Simulation summary

embedded-cluster CASCI(3,5) on r2SCAN orbitals predicts that the Mn(IV) impurity center in a K2SiF6 host under 8 GPa of applied pressure has a position of the ⁴T_2g absorption band of 2.597 eV, a ⁴T_2 Stokes shift of 0.366 eV and an E_em of 1.791 eV.

embedded-cluster CASCI(3,5) on r2SCAN orbitals predicts that Rb2NaScF6:Cr³⁺ has a position of the ⁴T_2g absorption band of 1.696 eV, a ⁴T_2 Stokes shift of 0.353 eV and an E_em of 1.343 eV.

VASP and PySCF (embedded CASSCF) gives the chromium(III) impurity in Cs2NaScCl6 at a pressure of 8 gigapascals a position of the ⁴T_2g absorption band of 1.714 eV, a ⁴T_2 Stokes shift of 0.256 eV and an E_em of 1.459 eV.